Simulation summary

Task: estimate the ωB97M-V//ωB97X-D3(BJ) result for gaseous TiMeF (name: fluoro(methyl)titanium) (remark: the singlet is spin-contaminated, so the true gap is probably about twice this).
Answer: ΔE(triplet → singlet) excluding zero-point energy 0.34 eV

Task: estimate the vdW-DF2 result for SiH3(NiPr2) on clean W(110) (undissociated, 0.88 molecules/nm²) (remark: partly dissociated, with a bond stretched by over 18%; at best metastable, as a reacted form is lower in r2SCAN+rVV10).
Answer: shortest Si_ads–W_surf bond distance 2.57 angstrom

Q: What does r2SCAN give for KAg2 (P63/mmc)?
A: The unit-cell edge length a is 5.810 angstrom and the lattice constant c is 9.885 angstrom.

Q: What does r²SCAN ΔSCF on r²SCAN+rVV10 geometries give for an N atom (in N2, which has no bond to the surface; bonded to N; one of 2 alike) of reacted N2O (split into N2 (with no bond to the surface) and O (on Si)) on adsorbate-free Si(100) with buckled Si-Si dimers in a p(2×2) arrangement (adsorbate coverage of 0.85 per nm²) (remark: not checked against measurements; other products may be lower; less sure, as electrons probably drifted into a level that the hole pulls down; a charge-transfer final state, so the main line may lie higher)?
A: The N 1s binding energy minus that of N bonded to N in gaseous N2O is -2.53 eV and the ΔBE_final-state(N 1s) relative to N bonded to N in N2O(g) is -3.23 eV.

Q: What does B2GP-PLYP-D3(BJ)//ωB97X-D3(BJ) give for the gas-phase dissociative ionization e⁻ + YS → Y⁺ + S + 2 e⁻ (remark: not checked against measurements; a ground state's spin is unsure)?
A: The thermochemical reaction threshold ΔE(0 K) is 11.55 eV.

Q: What does HSE06 give for a defect pair of an O self-interstitial and an O self-interstitial (O_i–O_i) in hafnium zirconate (Pc, monoclinic) (polar orthorhombic phase, Hf and Zr in alternate (001) planes, charge -1, spin 1/2, about C1 symmetry, nucleus: Hf with 7 O at 2.06 to 2.24 Å, 2.06 Å from the atom with the most spin) (remark: this charge is never the stable one)?
A: The atomic spin population (Voronoi partitioning) is -0.009 electrons, the local p-channel spin population (PAW-sphere projection) is -0.001 electrons and the d-projected spin magnetization within the atom's PAW sphere is -0.009 electrons.

Task: estimate the r²SCAN+rVV10 on rescaled rev-vdW-DF2 geometries result for atomic C on the Si-terminated tetragonal WSi2(112) surface (1.2 carbon atoms per square nanometre, energetically most favourable site) (remark: the same calculation in rev-vdW-DF2 missed its lab check on pure metals).
Answer: reaction energy ΔE for CH4(g) + * → C* + 2 H2(g) (negative if exothermic) 2.34 eV

Q: What does r²SCAN+rVV10//rev-vdW-DF2 give for the reaction NbCl5* + H* → NbCl4* + HCl* on Si-terminated NbSi2(10-12) (remark: this method puts whole depositions too far uphill)?
A: The ΔE_rxn (species adsorbed separately) is 1.12 eV.

Task: estimate the RPBE//r²SCAN+rVV10 result for the reaction O-Hf(OiPr)3* + H2O → O-Hf(OH)(OiPr)2* + iPrOH (co-reactant's ligand exchange; following O-H* + Hf(OiPr)4 → O-Hf(OiPr)3* + iPrOH; the grafted Hf is bonded to one O and one OH of the surface) on α-cristobalite SiO2(101) with 4.9 single Si-OH groups per nm² (in-plane supercell area 1.63 nm²) (remark: r2SCAN+rVV10 missed its lab check on barriers; the reference surface relaxed to a lower form).
Answer: forward reaction barrier from the adsorbed state 0.53 eV, E_TS − E(separated reactants) 0.23 eV, energy barrier of the reverse surface reaction, from adsorbed products 0.28 eV and overall energy barrier including desorption (largest rise from any state to a later one) 0.53 eV

Q: What does ωB97M-V//ωB97X-D3(BJ) give for gaseous RhF(OH) (name: fluoro(hydroxo)rhodium) (remark: the doublet is spin-contaminated, so the true gap may differ much)?
A: The E_elec(S = 1/2) − E_elec(S = 3/2) is 0.37 eV.

Q: What does r2SCAN give for interstitial H in amorphous InGaZnO4 (cooled at 270 K/ps) (charge -1, with H bonded to Zn at 1.59 Å, Zn at 2.02 Å, and 2.65 Å from the nearest O) (remark: a learned potential made the glass; this method's wavenumbers just missed their lab check)?
A: The highest harmonic vibrational frequency of H is 1684 1/cm and the Bader charge of the hydrogen atom is -0.43 e.

Task: estimate the HSE06 result for interstitial W in zinc-blende CdS (F-43m) (remark: a lower state may be missing; spin-orbit coupling matters here, and is left out; less sure for a partly filled d or f shell; this method missed its lab check).
Answer: charge-state transition level (2+/4+) referenced to the VBM 0.96 eV, charge-state transition level (2+/4+) under the CBM 1.15 eV, charge-state transition level (+/2+) referenced to the VBM 1.67 eV and charge-state transition level (+/2+) under the CBM 0.44 eV

Q: What does optB88-vdW//rev-vdW-DF2 give for Ir(C2H4)2(acac) adsorbed on Ir(211) (acac: acetylacetonate) (remark: the same calculation in rev-vdW-DF2 missed its lab check on binding energies)?
A: The free energy of adsorption with harmonic vibrational contributions at 200 °C and 10 Pa is -1.57 eV, the free energy of adsorption with harmonic vibrational contributions at 300 °C and 10 Pa is -1.24 eV and the free energy of adsorption with harmonic vibrational contributions at 400 °C and 10 Pa is -0.91 eV.

Task: estimate the r²SCAN-D4/SMD//B3LYP-D4 with 12 explicit outer waters result for the ionization of [Pd(NH2OH)(H2O)3]²⁺ in water to H⁺ and the conjugate base [Pd(NH2OH)(OH)(H2O)2]⁺ (ligand, in any protonation state: hydroxylamine) (remark: the same calculation in ωB97M-V/SMD missed its lab check; the method's mean absolute error on like measurements is 2.6 log units; a structure keeps a stray imaginary mode).
Answer: acid dissociation constant (pKa) at 25 °C 1.9

Task: estimate the r²SCAN-D4//PBE0-D3(BJ) result for the gas-phase reaction Cd(OEt)2 → Cd(OH)(OEt) + C2H4 (remark: not checked against measurements).
Answer: ΔH‡ (298 K), one step 219.8 kJ mol⁻¹

Q: What does HSE06 give for interstitial hydrogen close to the interface of m-HfO2(001) with amorphous SiO2 (host a-SiO2, depth from interface 1: 6.3 Å, bonded neighbors: 1 O at q = +1, 1 Si at q = -1) (remark: one site in one model; a metastable level; its depth differs with its charge; this method missed its lab check)?
A: The E(0/-1) − E_v, m-HfO2 is 3.30 eV, the (0/-1) CTL below the CBM of m-HfO2 is 2.38 eV, the defect level (0/-1) above E_V of a-SiO2 is 3.86 eV and the E_c − E(0/-1), amorphous SiO2 is 3.61 eV.

Task: estimate the r2SCAN result for polar orthorhombic (Pca21) ZrO2 with Se on 1.56% of the anion sites (no applied stress, Zr32O63Se model cell, single-domain crystal, axis convention: 1 the longest axis, 3 parallel to P on the fluorite-referenced branch) (remark: not checked against measurements).
Answer: piezoelectric coefficient d33 -2.1 pm/V, piezoelectric coefficient d31 -4.0 pm/V, piezoelectric coefficient d32 -3.3 pm/V, piezoelectric coefficient d15 -4.1 pm/V, piezoelectric coefficient d24 9.5 pm/V and effective piezoelectric coefficient d33,f of a clamped film along c -4.28 pm/V

Task: estimate the r2SCAN result for an O vacancy in amorphous In-Ga-Zn oxide (In:Ga:Zn = 3:1:1) (168-atom sample no. 6) (remark: a learned potential made the glass; not checked against measurements).
Answer: site-averaged energy over all O sites above the lowest-energy form found, q = +2, locally relaxed 1.67 eV and standard deviation of the energy over all oxygen sites, charge +2, each only locally relaxed 0.73 eV

Q: What does r2SCAN give for (Mg, Si)-codoped w-AlN with Mg on 16.7% and Si on 16.7% of cation sites ((0001) layer biaxially strained by -3%, one quasi-random Al32Mg8Si8N48 structure, one polar domain) (remark: the same calculation in r2SCAN+rVV10 missed its lab check)?
A: The d33,f (clamped film, out-of-plane) is 2.07 pm/V.

Q: What does LAK ΔSCF on r²SCAN geometries give for an In atom (neighbours O at 2.07, 2.09, 2.14, 2.24 and 2.29 Å; nearest metal Zn at 3.02 Å) in amorphous mixed oxide of indium, gallium and zinc in the atomic proportions 1:3:2 (no defects, quench #5) (remark: not checked against measurements; a learned potential made the glass)?
A: The In 3d chemical shift in binding energy, referenced to the average of all In sites in the defect-free film is -0.25 eV.

Task: estimate the DD-r²SCAN result for Re replacing Hf (ReHf) in baddeleyite-type hafnium(IV) oxide (total magnetic moment 1 μB for q = -4 and 0 μB for q = -5) (remark: an unsure charge correction; the host also self-traps holes; such values missed their lab check).
Answer: emission linewidth at 0 K for hole capture by the -5 charge state 0.47 eV

Q: What does ωB97M-V/SMD//B3LYP-D4 give for intermediate 2 of the aqueous Si(SiH3)2(OH)-GeH3 + HF reaction (Si-Ge bond breaking, cluster model of SiGe) (3 further explicit waters, etchant at 1 mol/L, associative path; at this point: with the bond broken and a new group on the center)?
A: The q_IAO(central Si) is 1.08 e, the IAO atomic charge on the departing Ge atom is -0.32 e and the Wiberg bond index of the newly formed Si–F bond is 0.57.

Q: What does scalar-relativistic r²SCAN give for a pair of neutral Be and Os atoms in vacuum (unrestricted formalism, lowest electronic state obtained)?
A: The number of unpaired electrons (n_α − n_β) at r = 1 Å is 2, the number of unpaired electrons (n_α − n_β) at r = 1.1 Å is 2, the number of unpaired electrons (n_α − n_β) at r = 1.2 Å is 2 and the number of unpaired electrons (n_α − n_β) at r = 1.3 Å is 2.

Q: What does r²SCAN+rVV10 give for Mo(CO)6 adsorbed on bare β-Mo2N(001) (coverage 0.69 per nm², intact) (remark: the surface is metastable, as it has a lower form; at best metastable, as a reacted form is lower in r2SCAN+rVV10)?
A: The nearest adsorbate Mo–surface Mo bond distance is 2.88 angstrom, the shortest O_ads–Mo_surf bond distance is 2.12 angstrom, the shortest C_ads–Mo_surf bond distance is 2.10 angstrom, the largest change in Mo–C bond distance upon adsorption is 0.302 angstrom and the largest change in C–O bond distance upon adsorption is 0.210 angstrom.

Q: What does DD-RSH-CAM + a hydrogenic model with r²SCAN's band mass give for a Li interstitial (Li_i) in anatase titanium(IV) oxide (remark: a lower state may be missing; this method missed its lab check)?
A: The charge-state transition level (0/+) referenced to the VBM is 4.66 eV and the charge-state transition level (0/+) under the CBM is 0.00 eV.

Q: What does a collision-limit estimate on PBE0-D3(BJ) give for the gas-phase reaction GaCl2(SH) → GaCl2 + SH (remark: not checked against measurements)?
A: The log10 of the upper limit to the high-pressure-limit rate constant (s⁻¹) at 200 °C is -18.7, the log10 of the upper limit to the high-pressure-limit rate constant (s⁻¹) at 300 °C is -12.4 and the log10 of the upper limit to the high-pressure-limit rate constant (s⁻¹) at 400 °C is -8.0.

Task: estimate the ωB97X-D3(BJ) result for gaseous BH3(thf)⁺ (doublet, cation of: trihydrido(tetrahydrofuran)boron).
Answer: maximum integrated Hirshfeld spin density on one terminal H atom directly bound to the central B 0.25 and Hirshfeld spin population on the tetrahydrofuran ligand 0.11

Task: estimate the CCSD(T)//ωB97X-D3(BJ) result for the gas-phase ion-pair formation e⁻ + AlH(tBu) → Al(tBu)⁺ + H⁻ + e⁻ (remark: not checked against measurements).
Answer: thermochemical reaction threshold ΔE(0 K) 8.36 eV

Task: estimate the r²SCAN-D4/SMD//B3LYP-D4 result for the solution-phase reaction HF + SiH3(GeH3) → GeH3F + SiH4 (solvent: water) (1 M undissociated species in pure water, implicit solvent only) (remark: checked against only a few measurements; the continuum hydrates HF too weakly).
Answer: ΔG_rxn at 25 °C -37.9 kJ mol⁻¹

Q: What does transition-state theory on rev-vdW-DF2//r²SCAN+rVV10 give for the reaction Mo(cht)(CO)3 → Mo(cht)(CO)2* + CO (Mo(cht)(CO)3 = tricarbonyl(cycloheptatriene)molybdenum) at a full inhibitor layer of acetic acid (bound by AcOH + OH* → C2H3O2* + H2O; 5.4 per nm²) on OH-terminated amorphous Al2O3 (7.2 OH nm⁻²) (cell footprint 1.11 nm², gas pressure set to 10 Pa) (remark: not checked against measurements; a surface atom is drawn up, over an unknown barrier; from a constrained structure, not a true saddle; one patch of a glass that a learned potential made; the reference layer relaxed to a lower form; the slab has a lower form; with estimated vibrations)?
A: The log10 of the forward rate constant from the adsorbed state (s⁻¹) at 250 °C is -24.5.

Q: What does r2SCAN give for the Σ3 (112)[1-10] symmetric tilt grain boundary in bcc Nb (remark: this method missed its lab check; sensitive to the k-points)?
A: The specific grain boundary energy is 0.239 J/m^2 and the interfacial excess volume per unit area is 0.03 angstrom.

Task: estimate the LAK on r²SCAN geometries result for the 24 Ga atoms in amorphous mixed oxide of indium, gallium and zinc in the atomic proportions 3:2:1 (no defects, quench #1) (remark: such values missed their lab check; a learned potential made the glass).
Answer: mean absolute ⁷¹Ga NQCC (C_Q) over all Ga nuclei 17.0 MHz, ⟨abs(C_Q)⟩ of ⁷¹Ga over the 16 sites with 4 Ga–O bonds each 18.2 MHz and ⟨abs(C_Q)⟩ of ⁷¹Ga over the 8 sites with 5 Ga–O bonds each 14.5 MHz